{"formula": "uncharged 180° domain wall in an SnS-type monolayer of Pb2STe (Pb and S above, Pb and Te below)", "case": "initial wall position on a row containing the top metal, 6-cell supercell holding two walls", "xc": "r2SCAN+rVV10", "remark": "not checked against measurements; the wall may be at a saddle, and functionals differ widely", "wall energy (negative if stripes are preferred) [meV/Å]": 22.50, "peak polar displacement between the walls as a share of the uniform layer's": 1.08}